## TaNbS4 (space group I41md)
MS2 results
remark: doubtful: it includes the strain energy of another functional's geometry
energy of formation: -0.88 eV per atom

## triclinic SnCdCu2Se3Te (space group P1, #1), Nb(Sn), substitution level 1/5
r²SCAN+rVV10 results
net spin moment of the cell: 0.925 μB
largest spin moment on one atom: 0.676 μB

## cubic In7Mg (space group Fm-3m, #225), Mg(In)[0] (next to 12 In), Mg-rich environment, 32 atoms per supercell
r2SCAN results
defect formation energy: -0.34 eV

## monoclinic ScSbSe2S (space group Pm, #6)
PET-OMat-S+D3(BJ) (machine-learned potential) results
shear modulus (Hill average): 17.98 GPa
Young's modulus (Hill average): 46.22 GPa
highest zone-centre vibration of the computed cell: 287.4 cm⁻¹
energy of mixing from ScSbSe3 and ScSbS3 in the P21/m structure: 5.834 meV/atom
Poisson's ratio (Hill average): 0.285